Calculated properties

N at the bcc Mo Σ5 (310)[001] symmetric tilt GB, most stable site, solute coverage of 1 atom per 0.78 nm² by r²SCAN => nearest Mo neighbour distance from the N solute 2.11 angstrom, net atomic charge of the N solute (Bader) -1.50 e, Voronoi volume of the N solute 10.2 Å³